First-principles data

Within r2SCAN+D3(BJ), the (100) facet of Pd2Nb [I4/mmm, No. 139] (6.7 Å thick film) is found to have a density of states within about 0.2 eV of the Fermi level of 1.148 states/eV per atom.

Within r2SCAN+rVV10+SOC, the (11-20) facet of SnPb2STe2 [P3m1, No. 156] (4.4 Å thick film) is found to have a surface energy of 0.28 J/m².

Bi_Se in chalcopyrite CuBSe2 (dopant: Bi, 25%) was studied in DFT (r2SCAN), where its lattice constant c equals 9.821 Å, its mean distance from the doped site to its 2 nearest neighbours equals 2.367 Å and its change in volume per atom equals 9.286 %.

Within hybrid DFT (HSE06), β-Si3N4 [P63/m] is found to have a theoretical widest gap near the Fermi level of 5.850 eV and a theoretical gap between filled and empty levels of 5.850 eV. As measured, Si3N4 (amorphous) has a band gap of 5.0 eV (approximate value).

Ni3Co [I4/mmm, No. 139] was studied in hybrid DFT (HSE06), where its theoretical band gap equals 0.00 eV.

Cr_Ir⁰ in Al2IrCr [Fm-3m, No. 225] (32-atom host supercell) was studied in TM, where its density of states within about 0.4 eV of the Fermi level equals 0.321 states/eV per atom, its spin polarisation near the Fermi level equals -36.57 %, its net spin moment of the cell equals 24.97 μB and its largest spin moment on one atom equals 2.916 μB.

Within hybrid DFT (HSE06), Rh2YAs2 [P4/nmm, No. 129] is found to have a theoretical band gap of 0.00 eV.

Within DFT (r2SCAN), SrPtZn [Pnma] is found to have a lattice constant a of 7.428 Å, a lattice constant b of 4.478 Å, a lattice constant c of 7.845 Å, a density of 8.860 g/cm³, a mean distance to the nearest neighbour of 2.811 Å and a shortest distance between two atoms of 2.655 Å.

Within DFT-PBEsol, Au_Ni in NiCr3 [Pm-3n, No. 223] (1/8 substitution) is found to have a substitution energy of 1.10 eV.

Cd4NaP3 [R-3m, No. 166] was studied in hybrid DFT (HSE06), where its formation energy equals -0.24 eV per atom.

Within DFT-PBEsol, Y5LaAsP5 [P1, No. 1] is found to have a volume of 23.0 Å³ per atom.

Within PET-MAD-S 1.6 (machine-learned potential), Y6AsS5 [C2/m] is found to have a bulk modulus of 88 GPa.

The (001) facet of AuTi2 [I4/mmm, No. 139] (5.6 Å thick film) was studied in PBEsol+DMFT, where its largest lasting moment of a d shell in the paramagnet equals 0.892 μB, its largest instantaneous moment of a d shell equals 1.871 μB and its mass enhancement of the quasiparticles equals 1.751.

Within hybrid DFT (HSE06), Vac_Hf⁰ (next to 5 Ge, 5 Hf and 5 Ti) in Ti5Hf5Ge6 [Amm2, No. 38] (32-atom host supercell) is found to have a density of states within about 0.4 eV of the Fermi level of 0.402 states/eV per atom.

Within PET-OMat-S (machine-learned potential), In3AuCa3Ge2 [P-62m, No. 189] is found to have a shear modulus (Hill average) of 32.99 GPa, a Young's modulus (Hill average) of 81.32 GPa, an elastic constant C11 of 90.13 GPa, an elastic constant C12 of 27.07 GPa, an elastic constant C13 of 31.44 GPa and an elastic constant C33 of 96.65 GPa.

A neutral Al-on-La antisite in La2Pd4Al3Si [P-4m2] (30-atom cell, from the pure elements) was studied in r2SCAN+SOC, where its formation energy equals 3.17 eV.